Computed values

## ScCdInO4 (R3m), (11-20) surface, 8.7 Å film
MACE-MPA-0 (machine-learned potential) results
E_surf: 0.9 J m-2

## (110)-oriented SrN2 surface (I4/mmm, no. 139), film thickness 13.6 Å
DFT (r2SCAN) results
remark: doubtful: it includes the strain energy of another functional's geometry
E_surf: 0.5 J m-2

## (11-20)-oriented ordered In0.6Al0.4As0.8Sb0.2 surface (R3m, no. 160), film thickness 4.3 Å
DFT (PBE) results
E_surf: 0.4 J m-2

## GaNO4 (I-4), (100) surface, 9.1 Å film
DFT (PBEsol) results
E_surf: -0.5 J m-2

## (001)-oriented CoAl5 surface (P2/m, no. 10), film thickness 19.4 Å
PET-OMat-S (machine-learned potential) results
E_surf: 0.8 J m-2

## (11-20)-oriented WSiC2 surface (R3m, no. 160), film thickness 4.7 Å
DFT (PBE) results
E_surf: 1.9 J m-2

## (10-10)-oriented wurtzite ZnS surface (P63mc, no. 186), film thickness 9.8 Å
PET-OMAD-S+D3(BJ) (machine-learned potential) results
E_surf: 0.7 J m-2

## Sc3InN4 (P4/mmm), (110) surface, 6.8 Å film
r²SCAN+D3(BJ)-ATM results
E_surf: 1.4 J m-2

## (101)-oriented CuO surface (P42/mmc, no. 131), film thickness 10.1 Å
CHGNet 0.3.0 (machine-learned potential) results
E_surf: 0.5 J m-2

## (11-20)-oriented TaNbCP surface (P-6m2, no. 187), film thickness 8.1 Å
DFT (PBE) results
remark: doubtful: the cells may differ in a second way, such as a distortion that only some of them made, so their differences needn't come from the stated change
E_surf: 0.2 J m-2

## (11-20)-oriented IrCu surface (R-3m, no. 166), film thickness 8.0 Å
r²SCAN+rVV10 results
remark: doubtful: it includes the strain energy of another functional's geometry
E_surf: 2.8 J m-2

## delafossite PdCoO2 (R-3m), (11-20) surface, 4.2 Å film
DFT (PBE) results
E_surf: 1.6 J m-2

## (111)-oriented L12 TiNi3 surface, film thickness 8.2 Å
DFT (r2SCAN) results
E_surf: 2.4 J m-2

## PtCu (P4mm), (110) surface, 7.7 Å film
DFT (PBE) results
remark: doubtful: it includes the strain energy of another functional's geometry
E_surf: 1.7 J m-2

## (11-20)-oriented NaGeN surface (P63mc, no. 186), film thickness 9.3 Å
rVV10 results
remark: doubtful: it includes the strain energy of another functional's geometry
E_surf: 0.8 J m-2

## (0001)-oriented Te surface (P3121, no. 152), film thickness 8.0 Å
SCAN results
E_surf: 0.6 J m-2

## (110)-oriented SiO2 surface (C2221, no. 20), film thickness 12.9 Å
DFT-LDA results
E_surf: 1.8 J m-2
expt.: SiO2 (amorphous, fused silica): mean surface energy = 0.3 J/m² (approximate, solid-vapour)

## PbSiGe2 (R3m), (11-20) surface, 4.2 Å film
PET-MAD-S 1.6 (machine-learned potential) results
E_surf: 0.7 J m-2

## (11-20)-oriented Ga2NAs surface (R3m, no. 160), film thickness 3.6 Å
DFT (PBE) results
E_surf: 0.1 J m-2

## (110)-oriented B2 CeTe surface, film thickness 5.3 Å
MACE-MPA-0 (machine-learned potential) results
E_surf: 0.5 J m-2

## NbWCN (P3m1), (11-20) surface, 8.8 Å film
DFT (PBE) results
E_surf: 3.2 J m-2

## FeGa (Pm-3m), (110) surface, 10.2 Å film
DFT (PBEsol) results
E_surf: 1.5 J m-2

## (001)-oriented InI surface (Cmcm, no. 63), film thickness 11.7 Å
DFT-LDA results
remark: doubtful: it includes the strain energy of another functional's geometry
E_surf: 0.2 J m-2

## rock-salt PbSe (Fm-3m), (110) surface, 8.7 Å film
PET-MAD-S 1.6 (machine-learned potential) results
E_surf: 0.3 J m-2